Computed values

amorphous 2:1:3 indium-gallium-zinc oxide, O atom (bonded to 4 Zn at 1.92 to 1.98 Å), pristine, quenched model 7
functional: HSE06 on r²SCAN geometries
remark: such values missed their lab check; a learned potential made the glass; the sign means little, as η is near 1
¹⁷O quadrupolar coupling constant C_Q: -1.64 MHz

In-Ga-O in the amorphous phase (In:Ga at. ratio 1:5), O atom (bonded to 3 Ga; 2.88 Å from the defect) at interstitial H (charge +1; as a hydroxyl; nearest metals Ga at 2.3 Å, Ga at 2.5 Å, In at 2.5 Å, Ga at 2.6 Å and Ga at 3.0 Å)
functional: HSE06 on r²SCAN geometries
remark: such values missed their lab check; a learned potential made the glass
¹⁷O quadrupolar coupling constant C_Q: 5.75 MHz